Calculations on CF<sub>4</sub> adsorbed on the Ir(111) surface with detailed balance with unit sticking on r²SCAN+rVV10//rev-vdW-DF2 (remark: the same calculation in rev-vdW-DF2 missed its lab check on binding energies) yield a common logarithm of the desorption rate coefficient k<sub>des</sub> in s⁻¹ at 200 °C of 12.4, a common logarithm of the desorption rate coefficient k<sub>des</sub> in s⁻¹ at 300 °C of 12.7 and a common logarithm of the desorption rate coefficient k<sub>des</sub> in s⁻¹ at 400 °C of 12.8.
Calculations on CHCCHO adsorbed on the Co(0001) surface with detailed balance with unit sticking on r²SCAN+rVV10//rev-vdW-DF2 (remark: the same calculation in rev-vdW-DF2 missed its lab check on binding energies) yield a common logarithm of the desorption rate coefficient k<sub>des</sub> in s⁻¹ at 200 °C of -20.4, a common logarithm of the desorption rate coefficient k<sub>des</sub> in s⁻¹ at 300 °C of -13.6 and a common logarithm of the desorption rate coefficient k<sub>des</sub> in s⁻¹ at 400 °C of -8.8.
Calculations on BH<sub>2</sub>OH adsorbed on the Ru(0001) surface with detailed balance with unit sticking on optB88-vdW//rev-vdW-DF2 (remark: the same calculation in rev-vdW-DF2 missed its lab check on binding energies) yield a common logarithm of the desorption rate coefficient k<sub>des</sub> in s⁻¹ at 200 °C of -3.2, a common logarithm of the desorption rate coefficient k<sub>des</sub> in s⁻¹ at 300 °C of 0.4 and a common logarithm of the desorption rate coefficient k<sub>des</sub> in s⁻¹ at 400 °C of 2.8.
Calculations on H<sub>2</sub>O on Si-terminated NiSi<sub>2</sub>(111) with detailed balance with unit sticking on rev-vdW-DF2 (remark: this method missed its lab check on binding energies) yield a common logarithm of the desorption rate coefficient k<sub>des</sub> in s⁻¹ at 200 °C of 12.7, a common logarithm of the desorption rate coefficient k<sub>des</sub> in s⁻¹ at 300 °C of 13.0 and a common logarithm of the desorption rate coefficient k<sub>des</sub> in s⁻¹ at 400 °C of 13.2.
With detailed balance with unit sticking on optB88-vdW//rev-vdW-DF2, we obtain for AlClI2 adsorbed on Al-terminated Al3Ta(110) (remark: the same calculation in rev-vdW-DF2 missed its lab check on binding energies) a common logarithm of the desorption rate coefficient k<sub>des</sub> in s⁻¹ at 200 °C of -8.6, a common logarithm of the desorption rate coefficient k<sub>des</sub> in s⁻¹ at 300 °C of -4.1 and a common logarithm of the desorption rate coefficient k<sub>des</sub> in s⁻¹ at 400 °C of -0.9.
With detailed balance with unit sticking on r²SCAN+rVV10//rev-vdW-DF2, we obtain for Al(CH3CH(CH2)CH3)2Cp adsorbed on Al-terminated γ-TiAl(110) (remark: the same calculation in rev-vdW-DF2 missed its lab check on binding energies; some starts fell apart, so it may be short-lived; the slab's lower magnetic state isn't used) a common logarithm of the desorption rate coefficient k<sub>des</sub> in s⁻¹ at 200 °C of 10.1, a common logarithm of the desorption rate coefficient k<sub>des</sub> in s⁻¹ at 300 °C of 11.7 and a common logarithm of the desorption rate coefficient k<sub>des</sub> in s⁻¹ at 400 °C of 12.9.
Calculations on Al(CH<sub>3</sub>CH(CH<sub>2</sub>)CH<sub>3</sub>)2F on Al-terminated Al<sub>3</sub>Ti(110) with detailed balance with unit sticking on rev-vdW-DF2 (remark: this method missed its lab check on binding energies; some starts fell apart, so it may be short-lived) yield a common logarithm of the desorption rate coefficient k<sub>des</sub> in s⁻¹ at 200 °C of 2.4, a common logarithm of the desorption rate coefficient k<sub>des</sub> in s⁻¹ at 300 °C of 5.2 and a common logarithm of the desorption rate coefficient k<sub>des</sub> in s⁻¹ at 400 °C of 7.2.
Calculations on HCN on Si-terminated Mo<sub>5</sub>Si<sub>3</sub>(110) with detailed balance with unit sticking on rev-vdW-DF2 (remark: this method missed its lab check on binding energies) yield a common logarithm of the desorption rate coefficient k<sub>des</sub> in s⁻¹ at 200 °C of -0.3, a common logarithm of the desorption rate coefficient k<sub>des</sub> in s⁻¹ at 300 °C of 2.7 and a common logarithm of the desorption rate coefficient k<sub>des</sub> in s⁻¹ at 400 °C of 4.8.
With detailed balance with unit sticking on r²SCAN+rVV10//rev-vdW-DF2, we obtain for CH<sub>3</sub>C(CH<sub>2</sub>)CH<sub>3</sub> on Al/Sc-terminated Al<sub>3</sub>Sc(111) (remark: the same calculation in rev-vdW-DF2 missed its lab check on binding energies) a common logarithm of the desorption rate coefficient k<sub>des</sub> in s⁻¹ at 200 °C of 9.4, a common logarithm of the desorption rate coefficient k<sub>des</sub> in s⁻¹ at 300 °C of 10.5 and a common logarithm of the desorption rate coefficient k<sub>des</sub> in s⁻¹ at 400 °C of 11.2.
Calculations on CH4 adsorbed on Mo/Si-terminated tetragonal MoSi2(110) with detailed balance with unit sticking on optB88-vdW//rev-vdW-DF2 (remark: the same calculation in rev-vdW-DF2 missed its lab check on binding energies) yield a common logarithm of the desorption rate coefficient k<sub>des</sub> in s⁻¹ at 200 °C of 11.3, a common logarithm of the desorption rate coefficient k<sub>des</sub> in s⁻¹ at 300 °C of 11.6 and a common logarithm of the desorption rate coefficient k<sub>des</sub> in s⁻¹ at 400 °C of 11.8.
With detailed balance with unit sticking on r²SCAN+rVV10//rev-vdW-DF2, we obtain for N(CH3)3 adsorbed on Al-terminated θ-CuAl2(001) (remark: the same calculation in rev-vdW-DF2 missed its lab check on binding energies) a common logarithm of the desorption rate coefficient k<sub>des</sub> in s⁻¹ at 200 °C of 6.4, a common logarithm of the desorption rate coefficient k<sub>des</sub> in s⁻¹ at 300 °C of 8.1 and a common logarithm of the desorption rate coefficient k<sub>des</sub> in s⁻¹ at 400 °C of 9.3.
With detailed balance with unit sticking on optB88-vdW//rev-vdW-DF2, we obtain for (CH₃)₂NNH₂(ads) on Cu(111) (remark: the same calculation in rev-vdW-DF2 missed its lab check on binding energies) a common logarithm of the desorption rate coefficient k<sub>des</sub> in s⁻¹ at 200 °C of 8.0, a common logarithm of the desorption rate coefficient k<sub>des</sub> in s⁻¹ at 300 °C of 9.6 and a common logarithm of the desorption rate coefficient k<sub>des</sub> in s⁻¹ at 400 °C of 10.7.
With detailed balance with unit sticking on r²SCAN+rVV10//rev-vdW-DF2, we obtain for BH<sub>2</sub>Cl adsorbed on the Ni(111) surface (remark: the same calculation in rev-vdW-DF2 missed its lab check on binding energies) a common logarithm of the desorption rate coefficient k<sub>des</sub> in s⁻¹ at 200 °C of -6.7, a common logarithm of the desorption rate coefficient k<sub>des</sub> in s⁻¹ at 300 °C of -2.6 and a common logarithm of the desorption rate coefficient k<sub>des</sub> in s⁻¹ at 400 °C of 0.3.
Calculations on Al(CH3)2Br adsorbed on Mo(111) with detailed balance with unit sticking on rev-vdW-DF2 (remark: this method missed its lab check on binding energies) yield a common logarithm of the desorption rate coefficient k<sub>des</sub> in s⁻¹ at 200 °C of -16.8, a common logarithm of the desorption rate coefficient k<sub>des</sub> in s⁻¹ at 300 °C of -10.6 and a common logarithm of the desorption rate coefficient k<sub>des</sub> in s⁻¹ at 400 °C of -6.3.
Calculations on CH<sub>3</sub>CN on Al/Co-terminated CoAl(110) with detailed balance with unit sticking on r²SCAN+rVV10//rev-vdW-DF2 (remark: the same calculation in rev-vdW-DF2 missed its lab check on binding energies; the slab's lower magnetic state isn't used) yield a common logarithm of the desorption rate coefficient k<sub>des</sub> in s⁻¹ at 200 °C of -9.0, a common logarithm of the desorption rate coefficient k<sub>des</sub> in s⁻¹ at 300 °C of -4.4 and a common logarithm of the desorption rate coefficient k<sub>des</sub> in s⁻¹ at 400 °C of -1.3.
Calculations on CH2CCH2 adsorbed on Si-terminated tetragonal WSi2(112) with detailed balance with unit sticking on optB88-vdW//rev-vdW-DF2 (remark: the same calculation in rev-vdW-DF2 missed its lab check on binding energies) yield a common logarithm of the desorption rate coefficient k<sub>des</sub> in s⁻¹ at 200 °C of -2.2, a common logarithm of the desorption rate coefficient k<sub>des</sub> in s⁻¹ at 300 °C of 1.3 and a common logarithm of the desorption rate coefficient k<sub>des</sub> in s⁻¹ at 400 °C of 3.7.
Calculations on Si2Cl6 adsorbed on Si-terminated CoSi2(111) with detailed balance with unit sticking on optB88-vdW//rev-vdW-DF2 (remark: the same calculation in rev-vdW-DF2 missed its lab check on binding energies) yield a common logarithm of the desorption rate coefficient k<sub>des</sub> in s⁻¹ at 200 °C of 10.8, a common logarithm of the desorption rate coefficient k<sub>des</sub> in s⁻¹ at 300 °C of 11.8 and a common logarithm of the desorption rate coefficient k<sub>des</sub> in s⁻¹ at 400 °C of 12.5.
With detailed balance with unit sticking on optB88-vdW//rev-vdW-DF2, we obtain for CH3CHO adsorbed on Al/Rh-terminated RhAl(110) (remark: the same calculation in rev-vdW-DF2 missed its lab check on binding energies) a common logarithm of the desorption rate coefficient k<sub>des</sub> in s⁻¹ at 200 °C of 7.3, a common logarithm of the desorption rate coefficient k<sub>des</sub> in s⁻¹ at 300 °C of 9.1 and a common logarithm of the desorption rate coefficient k<sub>des</sub> in s⁻¹ at 400 °C of 10.4.
Calculations on HN(CH3)2 adsorbed on Al/Ni-terminated NiAl(110) with detailed balance with unit sticking on r²SCAN+rVV10//rev-vdW-DF2 (remark: the same calculation in rev-vdW-DF2 missed its lab check on binding energies) yield a common logarithm of the desorption rate coefficient k<sub>des</sub> in s⁻¹ at 200 °C of 5.0, a common logarithm of the desorption rate coefficient k<sub>des</sub> in s⁻¹ at 300 °C of 7.0 and a common logarithm of the desorption rate coefficient k<sub>des</sub> in s⁻¹ at 400 °C of 8.4.
With detailed balance with unit sticking on rev-vdW-DF2, we obtain for NHNH adsorbed on Pt(111) (remark: this method missed its lab check on binding energies) a common logarithm of the desorption rate coefficient k<sub>des</sub> in s⁻¹ at 200 °C of 1.0, a common logarithm of the desorption rate coefficient k<sub>des</sub> in s⁻¹ at 300 °C of 3.9 and a common logarithm of the desorption rate coefficient k<sub>des</sub> in s⁻¹ at 400 °C of 5.8.
Calculations on H<sub>2</sub>O on Si-terminated C54-TiSi<sub>2</sub>(111) with detailed balance with unit sticking on optB88-vdW//rev-vdW-DF2 (remark: the same calculation in rev-vdW-DF2 missed its lab check on binding energies) yield a common logarithm of the desorption rate coefficient k<sub>des</sub> in s⁻¹ at 200 °C of 12.4, a common logarithm of the desorption rate coefficient k<sub>des</sub> in s⁻¹ at 300 °C of 12.8 and a common logarithm of the desorption rate coefficient k<sub>des</sub> in s⁻¹ at 400 °C of 13.0.
Calculations on CH<sub>2</sub>NH* on the Ni-terminated δ-Ni<sub>2</sub>Si(100) surface (axes b < a < c) with detailed balance with unit sticking on r²SCAN+rVV10//rev-vdW-DF2 (remark: the same calculation in rev-vdW-DF2 missed its lab check on binding energies) yield a common logarithm of the desorption rate coefficient k<sub>des</sub> in s⁻¹ at 200 °C of -0.7, a common logarithm of the desorption rate coefficient k<sub>des</sub> in s⁻¹ at 300 °C of 2.4 and a common logarithm of the desorption rate coefficient k<sub>des</sub> in s⁻¹ at 400 °C of 4.6.
With detailed balance with unit sticking on optB88-vdW//rev-vdW-DF2, we obtain for Ti(N(CH3)2)3Cp adsorbed on Si-terminated TiSi(210) (axes b < c < a) (remark: the same calculation in rev-vdW-DF2 missed its lab check on binding energies) a common logarithm of the desorption rate coefficient k<sub>des</sub> in s⁻¹ at 200 °C of 5.8, a common logarithm of the desorption rate coefficient k<sub>des</sub> in s⁻¹ at 300 °C of 8.1 and a common logarithm of the desorption rate coefficient k<sub>des</sub> in s⁻¹ at 400 °C of 9.8.
With detailed balance with unit sticking on r²SCAN+rVV10//rev-vdW-DF2, we obtain for O2 adsorbed on Si-terminated IrSi(011) (axes b < a < c) (remark: the same calculation in rev-vdW-DF2 missed its lab check on binding energies; some starts fell apart, so it may be short-lived) a common logarithm of the desorption rate coefficient k<sub>des</sub> in s⁻¹ at 200 °C of -6.0, a common logarithm of the desorption rate coefficient k<sub>des</sub> in s⁻¹ at 300 °C of -2.1 and a common logarithm of the desorption rate coefficient k<sub>des</sub> in s⁻¹ at 400 °C of 0.6.